Simulation summary

Task: estimate the r2SCAN+rVV10 result for tetragonal (P4mm) KNbO3(001) sandwiched between IrO2-terminated SrIrO3(001) electrodes under short-circuit conditions (film: 17 cation layers, termination: KO, electrodes: SrIrO3 (cubic perovskite) strained to the film, model: abrupt single-domain) (remark: not checked against measurements; sensitive to spin).
Answer: electric displacement field in the film's middle 19.6 μC/cm²

Task: estimate the r2SCAN+rVV10 result for tetragonal (P4mm) PbZr0.5Ti0.5O3(001) sandwiched between SrO-terminated SrRuO3(001) electrodes under short-circuit conditions (17 cation planes thick, ending in (Zr,Ti)O2, ordered alloy, cubic perovskite SrRuO3 strained to fit the film, abrupt single-domain model) (remark: not checked against measurements; sensitive to spin; a band edge is near the Fermi level in r2SCAN+rVV10, so carriers may spill into the film).
Answer: electric displacement field in the film's middle 64.0 μC/cm²

Task: estimate the r2SCAN+rVV10 result for a slab of hexagonal wurtzite Al0.67Sc0.33N(0001) in contact on both sides with the Ti-terminated surface of short-circuited TiB2(0001) electrodes (film thickness: 8 cation planes, alloy order: zigzag minority-cation chains, electrodes: AlB2-type TiB2 strained to the film, interfaces: abrupt, single domain) (remark: not checked against measurements; the electrode is strained by up to 6.8%; sensitive to spin).
Answer: electric displacement field in the film's middle 116.7 μC/cm²

Task: estimate the r2SCAN+rVV10 result for tetragonal (P4mm) BaTiO3(001) sandwiched between SrO-terminated SrRuO3(001) electrodes under short-circuit conditions (17 cation layers, TiO2-terminated, -2% biaxial strain, cubic perovskite SrRuO3 strained to match the film, abrupt interfaces, single domain) (remark: not checked against measurements; sensitive to spin; a band edge is near the Fermi level in r2SCAN+rVV10, so carriers may spill into the film).
Answer: electric displacement field in the film's middle 33.2 μC/cm²